Simulation summary

When Y4CuSn8 [Pmm2, orthorhombic] is calculated with DFT-r2SCAN, the theoretical Eg (with SOC) is 0.00 eV.